Calculated properties

Crystal	Method	Remark	Result
largely disordered Sr3Rh/ZrO2 interface	DFT-r2SCAN	a learned potential made the glass	separated-electrode WF 2.694 eV; unrelaxed work of separation 3.226 J/m^2
largely disordered Ti3Ni/ZrO2 interface	DFT-r2SCAN	a learned potential made the glass	separated-electrode WF 3.532 eV; unrelaxed work of separation 4.471 J/m^2
Hf3La/Al2O3 interface	DFT-r2SCAN	a learned potential made the glass	separated-electrode WF 2.745 eV; unrelaxed work of separation 2.812 J/m^2
W3Ta/Al2O3 interface	DFT-r2SCAN	a learned potential made the glass	separated-electrode WF 4.163 eV; unrelaxed work of separation 2.922 J/m^2
crystalline MoTiN2/Al2O3 interface	DFT-r2SCAN	a learned potential made the glass	separated-electrode WF 3.173 eV; unrelaxed work of separation 1.366 J/m^2
largely disordered CuZr/HfO2 interface, with 2 O/nm² at the interface	DFT-r2SCAN	a learned potential made the glass	separated-electrode WF 3.616 eV; unrelaxed work of separation 3.946 J/m^2
largely disordered Mo3Y on amorphous Al2O3 with 4.5 O/nm² between them	DFT-r2SCAN	a learned potential made the glass	separated-electrode WF 3.328 eV
crystalline AlTc/HfO2 interface	DFT-r2SCAN	a learned potential made the glass	separated-electrode WF 4.529 eV; unrelaxed work of separation 2.399 J/m^2
crystalline Nb/HfO2 interface, with 2 O/nm² at the interface	DFT-r2SCAN	a learned potential made the glass	separated-electrode WF 4.534 eV; unrelaxed work of separation 2.678 J/m^2
crystalline Zr3Hf/ZrO2 interface, with 4.5 O/nm² at the interface	DFT-r2SCAN	a learned potential made the glass	separated-electrode WF 3.742 eV; unrelaxed work of separation 4.045 J/m^2
largely disordered RuSr/ZrO2 interface, with 2 O/nm² at the interface	DFT-r2SCAN	a learned potential made the glass	separated-electrode WF 2.783 eV; unrelaxed work of separation 3.254 J/m^2
crystalline PdRu/HfO2 interface, with 2 O/nm² at the interface	DFT-r2SCAN	a learned potential made the glass	separated-electrode WF 5.446 eV; unrelaxed work of separation 1.479 J/m^2
W3Tc/Al2O3 interface	DFT-r2SCAN	a learned potential made the glass	separated-electrode WF 4.168 eV; unrelaxed work of separation 2.290 J/m^2
crystalline V3Al/HfO2 interface, with 7 O/nm² at the interface	DFT-r2SCAN	a learned potential made the glass	separated-electrode WF 4.981 eV; unrelaxed work of separation 2.685 J/m^2
Ru3Pb/HfO2 interface	DFT-r2SCAN	a learned potential made the glass	separated-electrode WF 4.150 eV; unrelaxed work of separation 0.281 J/m^2
CdZr on amorphous Al2O3	DFT-r2SCAN	a learned potential made the glass	separated-electrode WF 3.680 eV; unrelaxed work of separation 1.173 J/m^2
crystalline Ta3Ir/HfO2 interface, with 4.5 O/nm² at the interface	DFT-r2SCAN	a learned potential made the glass	separated-electrode WF 4.918 eV; unrelaxed work of separation 3.205 J/m^2
crystalline V3Zr on amorphous HfSiO4 with 2 O/nm² between them	DFT-r2SCAN	a learned potential made the glass	separated-electrode WF 3.445 eV; unrelaxed work of separation 2.450 J/m^2
crystalline MoAlC2/Al2O3 interface, with 7 O/nm² at the interface	DFT-r2SCAN	a learned potential made the glass	separated-electrode WF 5.120 eV
crystalline TaZrN2/HfO2 interface, with 4.5 O/nm² at the interface	DFT-r2SCAN	a learned potential made the glass	separated-electrode WF 5.623 eV
HfNi/ZrO2 interface	DFT-r2SCAN	a learned potential made the glass	separated-electrode WF 3.729 eV; unrelaxed work of separation 3.710 J/m^2
crystalline Ta3VC4/ZrO2 interface	DFT-r2SCAN	a learned potential made the glass	separated-electrode WF 3.619 eV; unrelaxed work of separation 1.903 J/m^2
crystalline WN/HfSiO4 interface, with 4.5 O/nm² at the interface	DFT-r2SCAN	a learned potential made the glass	separated-electrode WF 5.540 eV
Fe3Cr/ZrO2 interface	DFT-r2SCAN	a learned potential made the glass	separated-electrode WF 4.135 eV; unrelaxed work of separation 2.289 J/m^2